CdSe (R3m, #160)
functional: DFT (PBEsol)
lowest Γ-point phonon frequency excluding acoustic modes (imaginary reported as negative): 21.17 cm⁻¹

V2CGe (P63/mmc), +2.25% shear strain between [1-100] and [11-20]
functional: r2SCAN meta-GGA
mean distance to the closest neighbouring atom: 2.167 angstrom
minimum first-shell distance around V: 2.022 angstrom
maximum first-shell V–neighbour separation r_max: 2.048 angstrom

YAlAs₂ (P3m1, #156)
functional: MACE-MPA-0 (machine-learned potential)
remark: without LO-TO splitting
highest-frequency Γ mode without LO–TO splitting: 317 cm⁻¹

Ag₂ScBO₄ (I4̄, #82)
functional: HSE06 hybrid DFT
E_f: -1.87 eV atom⁻¹

AlGa3NAs3 (Pm)
functional: r2SCAN meta-GGA
E_f: -0.42 eV atom⁻¹

VNbN₂ (Pmm2, #25)
functional: DFT (PBEsol)
remark: without LO-TO splitting
highest-frequency Γ mode without LO–TO splitting: 632 cm⁻¹

BaTe (Pm-3m), -1% biaxial strain in the (001) plane
functional: PBEsol on HSE06 bands with spin–orbit coupling
one-third of the trace of the electron mobility tensor at room temperature: 58.33 cm²/Vs
mean electron mobility in the plane of strain at room temperature: 52.27 cm²/Vs
μ_e at room temperature (⊥ strained plane): 70.44 cm²/Vs
directionally averaged hole mobility at room temperature: 61.50 cm²/Vs
μ_h (strain-plane average, 300 K): 74.05 cm²/Vs
out-of-plane hole mobility at room temperature (normal to the strain plane): 36.40 cm²/Vs

CaTiCu₂ (P4/mmm, #123)
functional: MACE-MPA-0 (machine-learned potential)
C44: 30.00 GPa
Poisson's ratio (Hill): 0.288
isotropic aggregate V_P: 4.744 km s⁻¹
transverse acoustic velocity v_T in polycrystalline form: 2.588 km s⁻¹
Debye temperature (elastic): 326.4 K

LaCuP₂ (I4̄m2, #119), at the lattice parameters of YCuP₂
functional: HSE06 hybrid DFT
DOS within ~0.2 eV of E_F: 0.166 states/eV per atom
average band velocity magnitude at E_F: 6.027 10⁵ m/s

YTaB₄ (P6/mmm, #191)
functional: SCAN
DOS within ~0.2 eV of E_F: 0.146 states/eV per atom

Ti₂CoIr₂CuGa₂ (P4̄m2, #115)
functional: r2SCAN meta-GGA
E_f: -0.65 eV atom⁻¹

LaInSi (P6₃/mmc, #194)
functional: WC
theoretical energy band gap: 0.00 eV

InAl₄Sb₂P₃ (Cm, #8)
functional: r2SCAN meta-GGA
remark: doubtful
directionally averaged hole effective mass (harmonic mean): 0.367 m_e

TlPbGaF6 (P3)
functional: r2SCAN meta-GGA
lowest Γ-point phonon frequency excluding acoustic modes (imaginary reported as negative): 57.84 cm⁻¹
⟨ε_∞⟩: 2.892
long-wavelength index of refraction (isotropic average): 1.701
Δn (n_e − n_o): -0.064

SiSSe (Cc, #9)
functional: PBE0
theoretical energy band gap: 4.50 eV

BaHBrCl (Pm)
functional: r2SCAN+D4
E_f: -2.14 eV atom⁻¹

Zr5Sn3O16 (P1)
functional: rigid-ion Morse (force field)
remark: doubtful: the cell isn't fully relaxed
K_0: 256 GPa

Zr2N (P-3m1)
functional: HSE12s
average volume per atom: 16.2 Å³/atom

Mg2Cl3Br (Pmm2)
functional: r2SCAN+D3(BJ)
remark: without LO-TO splitting
highest-frequency Γ mode without LO–TO splitting: 392 cm⁻¹

stannite-type Cu₂HgGeTe₄
functional: HSE06 hybrid DFT
m_e*: 0.05 m_e

MnFeIr₂ (I4̄m2, #119)
functional: HSE06 hybrid DFT
E_f: -0.13 eV atom⁻¹

Cu₂CdGeSeTe₃ (Cm, #8), ε_biax = +1.5% in the (001) plane, all other strains zero
functional: r2SCAN meta-GGA
lowest Γ-point phonon frequency excluding acoustic modes (imaginary reported as negative): 47.02 cm⁻¹

Ba₄C₃F (Pm3̄m, #221), at the lattice parameters of Ba₄O₃F
functional: HSE06 hybrid DFT
theoretical energy band gap: 0.00 eV

SrRuZnH6 (R3m)
functional: PBE0
lowest Γ-point phonon frequency excluding acoustic modes (imaginary reported as negative): 61.79 cm⁻¹